Calculated properties

ωB97X-D3(BJ) predicts that the gas-phase ligand exchange BH2Br + SiH4 → BH3 + SiH3Br has a distance between the newly bonded B and H atoms in the first product of 1.20 Å, a Mayer bond order of the first product's new boron–hydrogen bond of 0.98, a first product's Hirshfeld charge on boron of 0.18 e, a Si–Br internuclear separation for the new bond in the second-listed product of 2.21 Å, a Si-Br Mayer BO (bond formed, product 2) of 1.13 and a Hirshfeld charge of the silicon atom in the second product of 0.31 e.